Computed values

crystal & symmetry & functional & remark & mixing energy relative to IrSbTe and IrSbS in the P213 structure [meV per atom] \\
\hline
Ir$_2$SSb$_2$Te & P2$_1$ & LDA & doubtful: it includes the strain energy of another functional's geometry & 77.58 \\